According to HSE06+D3(BJ), an isolated sheet of In3GaSe3S (Pm) (2L) has a theoretical band gap E_g of 1.97 eV.
At the HSE level, RbNiBr3 (P63/mmc) (remark: not the ground state) shows a theoretical band gap E_g of 3.32 eV.